{"compound": "gas-phase bond cleavage in SiF3O⁻ yielding SiF3 + O⁻", "method": "ωB97M-V//ωB97X-D3(BJ)", "remark": "not checked against measurements", "energy of dissociation at 0 K [eV]": 7.95}
{"compound": "ionizing electron–TiF2(OH)2 collision producing TiF2(OH) + OH⁺ + 2e in the gas phase", "method": "B2GP-PLYP-D3(BJ)//ωB97X-D3(BJ)", "remark": "not checked against measurements", "thermochemical threshold Eth(0 K) [eV]": 17.49}
{"compound": "amorphous mixed oxide of indium, gallium and zinc in the atomic proportions 5:1:3", "system": "O atom (neighbours Zn at 1.96 Å (which has 3 O), In at 2.10 Å (6 O), Zn at 2.10 Å (5 O), In at 2.21 Å (5 O); 3.01 Å from the defect) at an O vacancy (charge +1; the missing O was bonded to 2 In and 2 Zn; nearest metals Zn at 1.7 Å, In at 2.1 Å, In at 2.2 Å, Zn at 2.9 Å and Zn at 3.4 Å)", "method": "LAK on r2SCAN geometries", "remark": "a learned potential made the glass; the structure isn't a minimum in HSE06; it may ionize in a larger cell; this form is never the stable one in HSE06", "site-projected s spin magnetisation (PAW sphere) [electrons]": 0.005, "p component of the local spin magnetization in the PAW sphere [electrons]": 0.040}
{"compound": "the reaction MoO2Br2* → MoOBr2* + O* on Si-terminated hexagonal MoSi2(10-11)", "method": "rev-vdW-DF2", "remark": "this method puts whole depositions too far uphill", "surface reaction energy ΔE, each adsorbate in its own cell [eV]": -0.51}
{"compound": "ZnGaInO4", "space_group": "P2/m", "system": "substitutional Os impurity at the Ga site (Os_Ga), Ga and Zn ordered in rows, charge +2, spin 1/2, about Cs symmetry, nucleus: O with 1 Ga at 1.93 Å, 2 Zn at 2.05 Å and 1 Os at 2.06 Å, 2.06 Å from the atom with the most spin", "method": "PBEsol on HSE06 geometries", "isotropic hyperfine parameter a for ¹⁷O [MHz]": 4.90, "anisotropic ¹⁷O hyperfine coupling constant b (A∥ = a + 2b) [MHz]": -3.30, "¹⁷O CQ [MHz]": -1.97, "∫(ρ↑ − ρ↓) dV over the atom's Voronoi cell [electrons]": 0.024}
{"compound": "clean (110) facet of Mo", "system": "reaction HBpin → B(pin)* + H* (HBpin = pinacolborane), A = 1.12 nm², P = 10 Pa", "method": "transition-state theory on optB88-vdW//r2SCAN+rVV10", "remark": "r2SCAN+rVV10 missed its lab check on sticking probabilities", "log10 of the first-order rate constant for reaction of the adsorbed species, in s⁻¹, at 250 °C": 12.9, "log10 of the reverse rate constant in s⁻¹ at 250 °C": 10.3, "decadic logarithm of the reaction probability per incident molecule at 250 °C": 0.0}
{"compound": "amorphous SiO2 with 4.1 OH per nm², carrying the product of Ru(chd)(CO)3 → Ru(chd)(CO)2* + CO", "system": "reaction Ru(chd)(CO)2* + H2 → RuH(CO)2(chd·H)*, A = 1.45 nm², P = 10 Pa", "method": "transition-state theory on ωB97M-V//r2SCAN+rVV10", "remark": "not checked against measurements; one patch of a glass that a learned potential made; the precursor's own reaction is doubtful; the product can fall back, so it assumes a further step that takes 1 s; the slab has a lower form; with estimated vibrations", "log10(net TOF / s⁻¹) at 150 °C, without competing reactions": -18.4, "log10(net TOF / s⁻¹) at 250 °C, without competing reactions": -14.5, "log10(net TOF / s⁻¹) at 350 °C, without competing reactions": -11.8, "log10(net TOF / s⁻¹) at 450 °C, without competing reactions": -10.8}
{"compound": "Cd + In system (two neutral atoms in free space)", "system": "lowest state found, referenced to the free atoms", "method": "scalar-relativistic LDA", "remark": "not checked against measurements", "pair interaction energy at an interatomic distance of 1.4 Å [eV]": 47.90, "pair interaction energy at an interatomic distance of 1.5 Å [eV]": 31.16, "pair interaction energy at an interatomic distance of 1.6 Å [eV]": 20.18, "pair interaction energy at an interatomic distance of 1.8 Å [eV]": 8.308, "pair interaction energy at an interatomic distance of 2 Å [eV]": 3.124, "pair interaction energy at an interatomic distance of 2.2 Å [eV]": 0.835}